DFT results

formula  system  functional  remark  result
otherwise clean Si(001)-2×1  reaction AsHC(CH3)3* → AsH* + H* + CH2C(CH3)2(g) (β-hydride elimination; the group's β H atom goes to a surface Si atom that is two bonds from its site) at the two atoms of one dimer (Si-AsHC(CH3)3 and Si-H), 2.36 nm² cell  RPBE//r2SCAN+rVV10  not checked against measurements; a bare dimer is flat rather than buckled in some state  barrier height 1.45 eV; backward barrier from the adsorbed products 0.90 eV
SiO$_{2}$(101) surface (α-cristobalite) bearing 4.9 OH/nm² as single silanols  reaction O-SiMe2(NMe2)* + iPrOH → O-SiMe2(OiPr)* + HNMe2 (co-reactant's ligand exchange; following O-H* + SiMe2(NMe2)2 → O-SiMe2(NMe2)* + HNMe2; the grafted Si is bonded to one O of the surface), surface supercell of 1.63 nm²  ωB97M-V//r2SCAN+rVV10  r2SCAN+rVV10 missed its lab check on barriers; a higher saddle may lie on the way  energy barrier measured from the adsorbed state 1.37 eV; transition state energy with respect to the isolated reactants 0.46 eV; backward barrier from the adsorbed products 1.32 eV